We ran HISS on an interstitial N2 molecule in amorphous In-Zn oxide (In:Zn = 1:2) (Fermi level at the conduction band minimum, against N2 gas) (remark: a learned potential made the glass; not checked against measurements; without dispersion) and found that its standard deviation over sites beside voids of the formation energy (charge 0) is 0.53 eV.
When a H2 molecule at an interstitial site in amorphous InGaZnO with an In:Ga:Zn ratio of 2:1:2 (E_F = E_CBM, with respect to H2(g)) is calculated with HISS (remark: a learned potential made the glass; not checked against measurements), the standard deviation over sites beside voids of the formation energy (charge 0, where H2 stays whole) is 0.12 eV.
When an O2 molecule at an interstitial site in amorphous InGaZnO with an In:Ga:Zn ratio of 1:2:1 (E_F = E_CBM, with respect to O2(g)) is calculated with r²SCAN (remark: a learned potential made the glass; not checked against measurements, and a related check on crystals missed; without dispersion), the standard deviation over sites beside voids of the formation energy (charge 0) is 0.35 eV, the standard deviation over sites beside voids of the formation energy (charge -1) is 0.37 eV and the standard deviation over sites beside voids of the formation energy (charge -2) is 0.41 eV.
When an interstitial O2 molecule in amorphous In-Ga-Zn oxide (In:Ga:Zn = 2:1:3) (Fermi level at the conduction band minimum, against O2 gas) is calculated with HSE06 (remark: a learned potential made the glass; not checked against measurements, and a related check on crystals missed; without dispersion), the standard deviation over sites beside voids of the formation energy (charge 0) is 0.58 eV, the standard deviation over sites beside voids of the formation energy (charge -1) is 0.40 eV and the standard deviation over sites beside voids of the formation energy (charge -2) is 0.31 eV.
We ran HSE06 (relaxed in HSE06) on amorphous In-Zn-O (In:Zn = 1:5) containing one interstitial N2 molecule (E_F = E_CBM, with respect to N2(g)) (remark: a learned potential made the glass; not checked against measurements; without dispersion) and found that its standard deviation over sites beside voids of the formation energy (charge 0) is 0.44 eV.
When a H2 molecule at an interstitial site in amorphous InGaZnO with an In:Ga:Zn ratio of 3:1:1 (E_F = E_CBM, with respect to H2(g)) is calculated with HSE06 (remark: a learned potential made the glass; not checked against measurements), the standard deviation over sites beside voids of the formation energy (charge 0, where H2 stays whole) is 0.10 eV.
We ran DD-PBE0 on amorphous In-Ga-O (In:Ga = 1:2) containing one interstitial N2 molecule (E_F = E_CBM, with respect to N2(g)) (remark: a learned potential made the glass; not checked against measurements; without dispersion) and found that its standard deviation over sites beside voids of the formation energy (charge 0) is 0.40 eV.
We ran r²SCAN on a N2 molecule at an interstitial site in amorphous InGaZnO with an In:Ga:Zn ratio of 2:1:1 (E_F = E_CBM, with respect to N2(g)) (remark: a learned potential made the glass; not checked against measurements; without dispersion) and found that its standard deviation over sites beside voids of the formation energy (charge 0) is 0.65 eV.
When a N2 molecule at an interstitial site in amorphous InGaZnO with an In:Ga:Zn ratio of 1:4:1 (E_F = E_CBM, with respect to N2(g)) is calculated with HSE06 (relaxed in HSE06) (remark: a learned potential made the glass; not checked against measurements; without dispersion), the standard deviation over sites beside voids of the formation energy (charge 0) is 0.48 eV.
We ran HSE06 on an O2 molecule at an interstitial site in amorphous InGaZnO with an In:Ga:Zn ratio of 4:1:1 (E_F = E_CBM, with respect to O2(g)) (remark: a learned potential made the glass; not checked against measurements, and a related check on crystals missed; without dispersion) and found that its standard deviation over sites beside voids of the formation energy (charge 0) is 0.31 eV, its standard deviation over sites beside voids of the formation energy (charge -1) is 0.35 eV and its standard deviation over sites beside voids of the formation energy (charge -2) is 0.30 eV.
We ran HISS on an interstitial O2 molecule in amorphous Ga-Zn oxide (Ga:Zn = 1:5) (Fermi level at the conduction band minimum, against O2 gas) (remark: a learned potential made the glass; not checked against measurements, and a related check on crystals missed; without dispersion) and found that its standard deviation over sites beside voids of the formation energy (charge 0) is 0.35 eV, its standard deviation over sites beside voids of the formation energy (charge -1) is 0.40 eV and its standard deviation over sites beside voids of the formation energy (charge -2) is 0.37 eV.
When amorphous Ga-Zn-O (Ga:Zn = 2:1) containing one interstitial H2 molecule (E_F = E_CBM, with respect to H2(g)) is calculated with HSE06 (relaxed in HSE06) (remark: a learned potential made the glass; not checked against measurements), the standard deviation over sites beside voids of the formation energy (charge 0, where H2 stays whole) is 0.09 eV.
When an interstitially incorporated N2 molecule in underdense amorphous InGaZnO4 (density 5.24 g cm⁻³) (E_F = E_CBM, with respect to N2(g)) is calculated with DD-PBE0 (remark: a learned potential made the glass; not checked against measurements; without dispersion), the standard deviation over sites beside voids of the formation energy (charge 0) is 0.14 eV.
When an O2 molecule at an interstitial site in amorphous InGaZnO with an In:Ga:Zn ratio of 1:1:4 (E_F = E_CBM, with respect to O2(g)) is calculated with HISS (remark: a learned potential made the glass; not checked against measurements, and a related check on crystals missed; without dispersion), the standard deviation over sites beside voids of the formation energy (charge 0) is 0.32 eV, the standard deviation over sites beside voids of the formation energy (charge -1) is 0.38 eV and the standard deviation over sites beside voids of the formation energy (charge -2) is 0.21 eV.
We ran DD-PBE0 on amorphous In-Zn-O (In:Zn = 2:1) containing one interstitial N2 molecule (E_F = E_CBM, with respect to N2(g)) (remark: a learned potential made the glass; not checked against measurements; without dispersion) and found that its standard deviation over sites beside voids of the formation energy (charge 0) is 0.38 eV.
When an interstitial H2 molecule in amorphous In-Ga oxide (In:Ga = 1:5) (Fermi level at the conduction band minimum, against H2 gas) is calculated with HISS (remark: a learned potential made the glass; not checked against measurements), the standard deviation over sites beside voids of the formation energy (charge 0, where H2 stays whole) is 0.07 eV.
When one absorbed water molecule (undissociated or split into a hydroxyl pair) in an amorphous oxide with cation ratio In:Ga:Zn = 2:3:1 (Fermi level at the conduction band minimum, against water vapour) is calculated with r²SCAN (remark: a learned potential made the glass; not checked against measurements, and a related check on crystals missed; without dispersion), the standard deviation over sites beside voids of the formation energy (charge 0, as two hydroxyls) is 0.38 eV and the standard deviation over sites beside voids of the formation energy (charge 0, as a whole molecule) is 0.20 eV.